{"formula": "Ni7PdSi8(02-1) slab", "sg": "No. 2", "case": "NSP calculation", "xc": "DFT (r2SCAN)", "work function [eV]": 4.9}